* tetragonal tin monoxide, substitutional Br on the O site, 1 in 16: r2SCAN+rVV10 ΔE_sub 4.01 eV
* InSeO3F [P-1]: SevenNet-l3i5 (machine-learned potential) frequency of the lowest Γ-point optical mode (negative values denote imaginary frequencies) 57.10 1/cm